Simulation summary

1. TaBrCl in #156: HSE06+D3(BJ) (remark: doubtful: the cells may be in different spin or electronic states, so their differences needn't come from the stated change) calculated VBM–CBM gap 0.00 eV
2. Be2Cd3Se5 in #160: PBEsol calculated VBM–CBM gap 0.85 eV
3. Li2SiTeO6 in #146: r2SCAN+rVV10 calculated VBM–CBM gap 4.39 eV
4. ordered Mg0.8Zn0.2S0.4Se0.6 in #44, under biaxial strain of +0.75% in the (001) plane: r2SCAN+D4 calculated VBM–CBM gap 3.24 eV
5. ScKSe2 in #160: optB88-vdW calculated VBM–CBM gap 1.60 eV
6. Tl3InP2As2 in #5: PBEsol calculated VBM–CBM gap 0.00 eV
7. TlRhF6 in #148: WC calculated VBM–CBM gap 0.74 eV
8. Ga2Si4O11 in #2: evGW0@r2SCAN calculated VBM–CBM gap 7.08 eV